Computed values

| crystal | space group | functional | remark | energy relative to the composition-weighted average of KNaTiO3 and AgNaTiO3 in their C2/c forms [meV per atom] |
|---|---|---|---|---|
| KAgNa2Ti2O6 | C2, No. 5 | SevenNet-0 (machine-learned potential) | doubtful: the cell and its end members may not have kept one structure | 1.997 |